Calculated properties

When the (1 0 0) face of tetragonal Fe3Co (P4/mmm) is calculated with RPBE, the adsorption energy of O by RPBE is -0.65 eV, the adsorption energy of C by RPBE is 1.46 eV and the adsorption energy of C less that of O by RPBE is 2.11 eV. When the (1 3 -3) face of monoclinic Zn3Se2S (Cc) is calculated with r2SCAN meta-GGA, the surface energy is 0.46 J/m².